Calculated properties

Calculations on Y6PdAl [I4/mmm] with r²SCAN yield an electrons per atom (filled shells, Y 4d) of 2.0, a band centre from the Fermi level (filled shells, Y 4d) of -1.24 eV, an electrons per atom (filled shells, Pd 4d) of 9.3, a band centre from the Fermi level (filled shells, Pd 4d) of -3.17 eV, an electrons per atom (filled shells, Al 3p) of 2.4 and a band centre from the Fermi level (filled shells, Al 3p) of -1.92 eV. Calculations on Sr2Pt3AuSi4 [P-4m2] with r²SCAN yield an electrons per atom (filled shells, Pt 5d) of 9.0, a band centre from the Fermi level (filled shells, Pt 5d) of -4.09 eV, an electrons per atom (filled shells, Au 5d) of 9.6, a band centre from the Fermi level (filled shells, Au 5d) of -5.59 eV, an electrons per atom (filled shells, Si 3p) of 3.0 and a band centre from the Fermi level (filled shells, Si 3p) of -3.65 eV.